Computed values

With PBEsol+DMFT, we obtain for hexagonal TiSTe in P-6m2 (using the MoSTe cell parameters) a calculated band gap of 0.00 eV. Calculations on orthorhombic Sr-Au compound Sr2Au in Pnnm (biaxially strained by -1.2% in the (010) plane) with HSE06 yield a calculated band gap of 0.00 eV.